Calculated properties

Cd₂HgMgS₄ (space group I-42m) by r2SCAN+rVV10 => hole mass (in the ab plane) 1.0 m_e, hole mass (along c) 1.0 m_e
ZrNp₂Rb₃S₆ (space group C2/m) by HSE06 hybrid DFT => calculated least direct gap 0.31 eV
OsK₄O₄ (space group I4/m) by HSE06 hybrid DFT => calculated band gap 2.31 eV
RuW₅V₆ (space group Immm) by r2SCAN meta-GGA => electrons per atom (filled shells, V 3d) 3.9, band centre from the Fermi level (filled shells, V 3d) -1.85 eV, electrons per atom (filled shells, W 5d) 5.1, band centre from the Fermi level (filled shells, W 5d) -2.33 eV, electrons per atom (filled shells, Ru 4d) 7.2, band centre from the Fermi level (filled shells, Ru 4d) -3.01 eV
Pt6CuAl5 (space group Immm) by r2SCAN meta-GGA => permittivity at 633 nm (ε1) -1.5, permittivity at 633 nm (ε2) 9.0
C₉H₁₃N₄NdO₉ (space group P-1) by r2SCAN+rVV10 => mean Bader basin volume (Nd) 16.1 Å³, mean Bader basin volume (C) 8.2 Å³, mean Bader basin volume (O) 16.0 Å³, mean Bader basin volume (N) 12.7 Å³, mean Bader basin volume (H) 2.7 Å³
Sr6PtZn2 (space group P21/c) by r2SCAN meta-GGA => states at Fermi level with spin-orbit coupling 0.69 per eV per atom
RuNaCl₅ (space group C2/c) by r2SCAN+rVV10 => electron density of states mass 16 m_e, effective density of conduction states at 300 K 1.6e+21 per cm³, distance to the next conduction band of its spin 0.00 eV, hole mass 6.0 m_e, hole density of states mass 7.1 m_e, effective density of valence states at 300 K 4.8e+20 per cm³
Al₂GaRuSc₃Ge₂ (space group Amm2) by r2SCAN meta-GGA => electrons per atom (filled shells, Ge 4p) 3.2, band centre from the Fermi level (filled shells, Ge 4p) -3.18 eV
isokite (CaMgPO₄F) by r2SCAN meta-GGA => electrons per atom (filled shells, P 3p) 1.0, band centre from the valence band top (filled shells, P 3p) -4.59 eV, electrons per atom (filled shells, O 2p) 5.2, band centre from the valence band top (filled shells, O 2p) -2.26 eV, electrons per atom (filled shells, F 2p) 5.8, band centre from the valence band top (filled shells, F 2p) -3.50 eV
AuPtPd₂ (space group R3m) by r2SCAN meta-GGA => mean Bader charge (Pd) 0.07 e, mean Bader charge (Pt) -0.10 e, mean Bader charge (Au) -0.05 e
CuPd₂Ba₄ (space group Cm) by r2SCAN meta-GGA => mean Bader charge (Ba) 0.99 e, mean Bader charge (Pd) -1.43 e, mean Bader charge (Cu) -1.09 e
Al₁₃Mg₁₆ (space group Cm) by r2SCAN meta-GGA => nearest neighbours (Al–Al) 2.67 Å, nearest neighbours (Mg–Al) 2.84 Å, nearest neighbours (Mg–Mg) 3.01 Å
WCsSbO₆ (space group Ima2) by r2SCAN meta-GGA => elastic constant (C44) 104 GPa, elastic constant (C55) 78.7 GPa, elastic constant (C66) 86.1 GPa
Cu₃Nd₃Sb₄ (space group I-43d) by r2SCAN meta-GGA => energy of formation -0.89 eV per atom
Al₂Ta₂Hf (space group P4/mbm) by r2SCAN meta-GGA => states at Fermi level with spin-orbit coupling 0.49 per eV per atom, cohesive energy with spin-orbit coupling 5.95 eV/atom
SnCa₂O₄ (space group Cmce) by r2SCAN meta-GGA => energy above hull 79 meV/atom, cohesive energy 5.34 eV/atom, density 4.60 g/cm³, formation energy with spin-orbit coupling -2.650 eV/atom
EuAg4In8 (space group I4/mmm) by r2SCAN meta-GGA => shear modulus 18.7 GPa, Young's modulus 50.9 GPa, Poisson ratio 0.36, density 8.44 g/cm³, hydrostatic bulk modulus 60.2 GPa, universal anisotropy index 0.11
C5H8N2O (space group P-1) by r2SCAN+rVV10 => energy above hull 154 meV/atom, cohesive energy 4.59 eV/atom, density 1.36 g/cm³
NiSiAsP2 (space group Cm) by r2SCAN meta-GGA => shear modulus 62.8 GPa, Young's modulus 159 GPa, Poisson ratio 0.27, density 4.55 g/cm³, hydrostatic bulk modulus 113 GPa, universal anisotropy index 0.58
Cs₂V₂O₆·H₂O (space group Pbcm) by r2SCAN meta-GGA => electron mass (along c) 2.6 m_e
Zn2Sn2SbP3 (space group C2) by r2SCAN + spin-orbit coupling => r2SCAN gap with the coupling 0.64 eV
Ga₂Ru₃Sc₃B (space group P-62m) by r2SCAN meta-GGA => states at the Fermi level per eV per atom of its element (Sc 3d) 0.41, states at the Fermi level per eV per atom of its element (Ru 4d) 0.34, states at the Fermi level per eV per atom of its element (Ga 4s) 0.023, states at the Fermi level per eV per atom of its element (Ga 4p) 0.36, states at the Fermi level per eV per atom of its element (B 2p) 0.17
Zr4CoAl (space group P4/mcc) by r2SCAN meta-GGA => field gradient Vzz (Zr) 7.90 ×10²¹ V/m², field gradient's asymmetry (Zr) 0.44, quadrupole coupling size (Zr) 33.6 MHz, highest NQR line (Zr) 9.74 MHz, field gradient Vzz (Co) -2.98 ×10²¹ V/m², field gradient's asymmetry (Co) 0.00